At the r2SCAN+rVV10 level, the etch step PF3(g) → F (on 1 Hf) + PF2 (on 1 O) (PF3 breaking its P-F bond) on a-HfO2 surface, no adsorbates (cell area 1.19 nm²) (remark: one patch of a glass that a learned potential made) shows an interatomic F-P distance in the activated complex (bond cleaved by the reaction) of 1.95 angstrom and a minimum possible magnitude of the TS imaginary frequency of 110 cm⁻¹.